transition-state theory with Eckart tunneling on PBE0-D3(BJ)//ωB97X-D3(BJ) predicts that the gas-phase formation of HfH4 and SiH3F from HfH3F and SiH4 via ligand exchange (remark: not checked against measurements) has a log10 of the bimolecular rate constant in cm³/(molecule·s) at 100 °C (high-pressure limit) of -28.1, a log10 of the bimolecular rate constant in cm³/(molecule·s) at 200 °C (high-pressure limit) of -24.3, a log10 of the bimolecular rate constant in cm³/(molecule·s) at 300 °C (high-pressure limit) of -21.9 and a log10 of the bimolecular rate constant in cm³/(molecule·s) at 400 °C (high-pressure limit) of -20.3.